Calculated properties

Formula, System, Method, Remark, Result
"zinc- and oxygen-doped cubic rocksalt GaN (2.08% of cation sites and 2.08% of anion sites, respectively)", "stress-free, Ga₄₇ZnN₄₇O SQS supercell, one configuration", HSE06 on r2SCAN+rVV10 geometries, the same calculation in r2SCAN+rVV10 missed its lab check, "energy difference from the wurtzite phase, E − E_wurtzite 934.2 meV per formula unit"
bare Mo(110), "bis(ethylcyclopentadienyl)ruthenium adsorbed on a full inhibitor layer of bis(dimethylamino)dimethylsilane (bound by SiMe2(NMe2)2 → SiC6H17N2* + ½ H2; 2.0 per nm²), 1.54 nm² cell", transition-state theory on optB88-vdW//r2SCAN+rVV10, not checked against measurements; with estimated vibrations, activation energy for molecular desorption from the Arrhenius equation at 250 °C 0.89 eV; log10 of the rate constant for non-dissociative desorption in s⁻¹ at 150 °C 7.6; log10 of the rate constant for non-dissociative desorption in s⁻¹ at 250 °C 9.7; log10 of the rate constant for non-dissociative desorption in s⁻¹ at 350 °C 11.0